First-principles data

compound  symmetry  theory  lowest optical phonon at the zone centre (negative if imaginary) [cm⁻¹]
K<sub>5</sub>AuSb<sub>2</sub>  R-3m, No. 166  DFT-r2SCAN  36.63